[GW (G₀W₀@PBE)] NaPbI3 (sodium lead iodide) (Pm-3m, no. 221): theoretical energy gap = 1.9 eV